single-layer MoS₂ loaded with 8.6 nm⁻² of added Cl, recoil ejection of MoCl5 from the surface, single 1.24 eV recoil event, entire MoCl₅ fragment knocked perpendicularly away from the surface, initially held by 1 Mo–S bond with its Mo atom 1.66 Å lower than the highest atom, lateral cell area 1.40 nm², 0 K | r2SCAN molecular dynamics | largest slab-atom displacement at the moment the ejected MoCl₅ comes clear 0.67 angstrom
initially adsorbate-free Mo(110) slab with F added at an areal density of 7.2 nm⁻², recoil ejection of MoF from the surface, outward-normal kick to the whole MoF group incl. shared ligands, 10 Mo-Mo, 1 Mo-F and 2 F-Mo bonds to the surface, Mo 1.40 Å below the highest atom, 0.84 nm² cell, 0 K, single trajectory at 9.206 eV recoil | r2SCAN molecular dynamics | largest slab-atom displacement at the moment the ejected MoF comes clear 0.54 angstrom